BEEF-vdW on rev-vdW-DF2 geometries gives an ordered monolayer of the thiol C6H6S (R-SH → RS* + ½ H2, R = phenyl) on (110) face of bare tungsten (remark: not checked against measurements; a small difference, which magnifies errors) an incremental reaction energy per added molecule (3.54 → 4.04 nm⁻², negative if exothermic) of -2.5 eV and an incremental reaction energy per added molecule (4.04 → 4.72 nm⁻², negative if exothermic) of -2.0 eV. optB88-vdW//r2SCAN+rVV10 gives an inhibitor layer of pivalic acid (bound by tBuCOOH + OH* → C5H9O2* + H2O) on amorphous SiO₂ with 4.1×10¹⁴ OH/cm² (1.45 nm² surface unit cell) (remark: r2SCAN+rVV10 missed its lab check on layers' densities and losses; one patch of a glass that a learned potential made; the slab has a lower form) a ΔE_rxn per added molecule, 0 → 0.7 nm⁻² of -0.41 eV, a ΔE_rxn per added molecule, 0.7 → 1.4 nm⁻² of -0.33 eV, a ΔE_rxn per added molecule, 1.4 → 2.1 nm⁻² of -0.01 eV, a ΔE_rxn per added molecule, 2.1 → 2.8 nm⁻² of 0.02 eV and a ΔE_rxn per added molecule, 2.8 → 3.4 nm⁻² of 1.05 eV. r2SCAN+rVV10 on rev-vdW-DF2 geometries gives an ordered monolayer of the phosphonic acid C12H27O3P (R-PO(OH)2 → RPO3* + H2, R = dodecyl) on bare Cu(100) (remark: not checked against measurements; a small difference, which magnifies errors) an incremental reaction energy per added molecule (3.94 → 4.51 nm⁻², negative if exothermic) of -0.4 eV and an incremental reaction energy per added molecule (4.51 → 5.26 nm⁻², negative if exothermic) of 2.0 eV. r2SCAN+rVV10 gives an inhibitor layer of methoxytrimethylsilane (bound by SiMe3(OMe) + H* → SiC3H9* + CH4O) on amorphous Al2O3 with 7.2 OH per nm² (1.11 nm² cell) (remark: this method missed its lab check on layers' densities and losses; one patch of a glass that a learned potential made; sensitive to the site; the slab has a lower form; this layer may not form) a ΔE_rxn per added molecule, 0 → 0.9 nm⁻² of -0.53 eV, a ΔE_rxn per added molecule, 0.9 → 1.8 nm⁻² of -0.54 eV, a ΔE_rxn per added molecule, 1.8 → 2.7 nm⁻² of -0.42 eV and a ΔE_rxn per added molecule, 2.7 → 3.6 nm⁻² of 0.25 eV. rev-vdW-DF2//r2SCAN+rVV10 gives an inhibitor layer of acetylacetone (enol) (bound by Hacac + OH* → C5H7O2* + H2O) on amorphous HfO₂ with 6.7×10¹⁴ OH/cm² (1.19 nm² surface unit cell) (remark: r2SCAN+rVV10 missed its lab check on layers' densities and losses; one patch of a glass that a learned potential made) a ΔE_rxn per added molecule, 0 → 0.8 nm⁻² of -0.59 eV, a ΔE_rxn per added molecule, 0.8 → 1.7 nm⁻² of -0.43 eV, a ΔE_rxn per added molecule, 1.7 → 2.5 nm⁻² of -0.48 eV, a ΔE_rxn per added molecule, 2.5 → 3.3 nm⁻² of -0.13 eV and a ΔE_rxn per added molecule, 3.3 → 4.2 nm⁻² of 0.74 eV. RPBE//r2SCAN+rVV10 predicts that an inhibitor layer of butylphosphonic acid (bound by BuPO3H2 → PC4H10O3* + ½ H2) on bare molybdenum(110) (1.54 nm² surface unit cell) (remark: r2SCAN+rVV10 missed its lab check on layers' densities and losses; its electronic state is in doubt) has a ΔE_rxn per added molecule, 5.9 → 6.5 nm⁻² of 7.47 eV. RPBE//r2SCAN+rVV10 predicts that an inhibitor layer of butanal (bound by butanal → C4H7O* + ½ H2) on clean (100)-oriented TiN surface (1.78 nm² surface unit cell) (remark: r2SCAN+rVV10 missed its lab check on layers' densities and losses) has a ΔE_rxn per added molecule, 4.5 → 5 nm⁻² of -0.27 eV and a ΔE_rxn per added molecule, 5 → 5.6 nm⁻² of 1.36 eV. optB88-vdW//r2SCAN+rVV10 gives an inhibitor layer of phenol (bound by phenol → C6H5O* + ½ H2) on bare ruthenium(0001) (1.57 nm² surface unit cell) (remark: r2SCAN+rVV10 missed its lab check on layers' densities and losses) a ΔE_rxn per added molecule, 0 → 0.6 nm⁻² of -2.52 eV, a ΔE_rxn per added molecule, 0.6 → 1.3 nm⁻² of -2.52 eV, a ΔE_rxn per added molecule, 1.3 → 1.9 nm⁻² of -2.50 eV, a ΔE_rxn per added molecule, 1.9 → 2.5 nm⁻² of -1.56 eV and a ΔE_rxn per added molecule, 2.5 → 3.2 nm⁻² of -0.10 eV.